Si, point defect Tiᵢ, charge +2, spin 1, about C3v symmetry, nucleus: Si with 4 Si at 2.34 to 2.36 Å, 4.82 Å from the atom with the most spin, mean of 3 alike
functional: PBEsol on HSE06 geometries
spin density integrated over the atom's Voronoi cell: 0.012 electrons